{"compound": "phosphorene/CdI₂ vdW heterojunction", "method": "r²SCAN+rVV10", "interlayer binding energy [meV/Å²]": 13.2, "interlayer separation [angstrom]": 3.65, "interface dipole Δ [eV]": 0.0875}
{"compound": "tetragonal TlInTe₂(110) with a bct In(101) overlayer", "method": "r²SCAN+rVV10", "smallest cross-interface atomic separation [angstrom]": 3.15, "interface dipole Δ [eV]": 0.0674}
{"compound": "orthorhombic Bi₂TeO₆(010)/orthorhombic BaI₂(100), fit 2", "method": "r²SCAN+rVV10 with HSE06 band edges", "valence band discontinuity ΔE_v (positive if higher in Bi₂TeO₆) [eV]": -1.80, "conduction band discontinuity ΔE_c (positive if higher in Bi₂TeO₆) [eV]": -2.73}
{"compound": "P21/m ZrTe3(001) on Fd-3m MgAl2O4(110)", "method": "r²SCAN+rVV10 with HSE06 band edges", "remark": "this method failed a lab check: a barrier's change between two metals on one substrate", "electron injection barrier [eV]": 4.78, "hole injection barrier [eV]": 2.49}
{"compound": "Fm-3m NdSb(100) on P2/c InNbO4(010)", "method": "r²SCAN+rVV10 with HSE06 band edges", "remark": "this method failed a lab check: a barrier's change between two metals on one substrate; 4f levels left out", "electron injection barrier [eV]": 0.928, "hole injection barrier [eV]": 3.94}
{"compound": "trigonal PtSe₂(0001) with a rutile-type RuO₂(110) overlayer", "method": "r²SCAN+rVV10", "ideal work of separation [J/m^2]": 0.613, "smallest cross-interface atomic separation [angstrom]": 1.79, "ΔΦ (RuO₂ relative to PtSe₂) [eV]": 0.612}
{"compound": "P-3m1 BaMg2P2(0001) on R-3 ZnGeO3(0001)", "method": "r²SCAN+rVV10 with HSE06 band edges", "valence band discontinuity ΔE_v (positive if higher in BaMg₂P₂) [eV]": 3.38, "conduction band discontinuity ΔE_c (positive if higher in BaMg₂P₂) [eV]": 0.678}
{"compound": "NaCl-type TbAs(100) with a cubic RuAl(110) overlayer, fit 2", "method": "r²SCAN+rVV10", "ideal work of separation [J/m^2]": 2.38, "smallest cross-interface atomic separation [angstrom]": 2.53, "ΔΦ (RuAl relative to TbAs) [eV]": 0.822}
{"compound": "film of VSi₂ on AlGaSb₂(110)", "method": "r2SCAN", "energy per unit interface area [J/m^2]": 1.35}
{"compound": "hexagonal WC(10-10)/monoclinic V₂Se₉(110)", "method": "r²SCAN+rVV10 with HSE06 band edges", "remark": "this method failed a lab check: a barrier's change between two metals on one substrate", "electron injection barrier [eV]": 0.929, "hole injection barrier [eV]": 0.605}
{"compound": "C2/m MgMoO4(110) on F-43m AlAs(110)", "method": "r²SCAN+rVV10 with HSE06 band edges", "valence band discontinuity ΔE_v (positive if higher in MgMoO₄) [eV]": -4.05, "conduction band discontinuity ΔE_c (positive if higher in MgMoO₄) [eV]": -0.913}
{"compound": "cubic Si(111) with a cubic Ir(110) overlayer, fit 4", "method": "r²SCAN+rVV10", "remark": "this method failed a lab check: work of separation", "ideal work of separation [J/m^2]": 4.64}
{"compound": "cubic BaSe(100) with a cubic Ca₃SnO(100) overlayer", "method": "r²SCAN+rVV10", "ideal work of separation [J/m^2]": 0.691, "smallest cross-interface atomic separation [angstrom]": 2.65, "interface dipole Δ [eV]": 0.0479}
{"compound": "cubic CaTe(100) with a cubic Na₂S(110) overlayer", "method": "r²SCAN+rVV10", "ideal work of separation [J/m^2]": 0.704, "smallest cross-interface atomic separation [angstrom]": 2.87, "interface dipole Δ [eV]": -0.746}
{"compound": "hexagonal YCuO₂(11-20)/cubic GaN(111)A", "method": "r²SCAN+rVV10 with HSE06 band edges", "valence band discontinuity ΔE_v (positive if higher in YCuO₂) [eV]": 0.513, "conduction band discontinuity ΔE_c (positive if higher in YCuO₂) [eV]": 1.44}
{"compound": "Im-3m Nb(110) on I-42m Cu2CdGeTe4(001)", "method": "r²SCAN+rVV10 with HSE06 band edges", "remark": "this method failed a lab check: a barrier's change between two metals on one substrate", "electron injection barrier [eV]": 0.202, "hole injection barrier [eV]": 0.323}
{"compound": "Pnma TiSi(110) on Cmcm ZrSi2(001)", "method": "r²SCAN+rVV10", "ideal work of separation [J/m^2]": 2.24, "smallest cross-interface atomic separation [angstrom]": 2.34, "ΔΦ (TiSi relative to ZrSi₂) [eV]": -0.319}
{"compound": "TiO₂(100) (P4₂/mnm) with a CaF2-type NiSi₂(111) overlayer, fit 4", "method": "r²SCAN+rVV10", "smallest cross-interface atomic separation [angstrom]": 1.67, "interface dipole Δ [eV]": -0.949}
{"compound": "P63/mcm Zr5Ge3(10-10) on P63/mmc MoSe2(0001)", "method": "r²SCAN+rVV10", "smallest cross-interface atomic separation [angstrom]": 2.67, "interface dipole Δ [eV]": -0.894}
{"compound": "cubic InP(110) with a rhombohedral RbTbSe₂(10-14) overlayer", "method": "r²SCAN+rVV10", "ideal work of separation [J/m^2]": 0.649, "smallest cross-interface atomic separation [angstrom]": 2.72, "interface dipole Δ [eV]": -1.15}
{"compound": "cubic Cu₃Au(100)/trigonal Mg₄Ta₂O₉(0001), fit 2", "method": "r²SCAN+rVV10 with HSE06 band edges", "remark": "this method failed a lab check: a barrier's change between two metals on one substrate", "electron injection barrier [eV]": 1.98, "hole injection barrier [eV]": 3.91}
{"compound": "film of HfSi on Si(001)", "method": "r2SCAN", "energy per unit interface area [J/m^2]": 1.82}
{"compound": "cubic Mg₂Sn(110) with an α-CaF₂(110) overlayer", "method": "r²SCAN+rVV10", "ideal work of separation [J/m^2]": 0.715, "smallest cross-interface atomic separation [angstrom]": 2.02, "interface dipole Δ [eV]": -2.97}
{"compound": "R3m GeTe(11-20) on R-3m Sb2Te2Se(0001)", "method": "r²SCAN+rVV10", "ideal work of separation [J/m^2]": 0.308, "smallest cross-interface atomic separation [angstrom]": 3.43, "interface dipole Δ [eV]": 0.0750}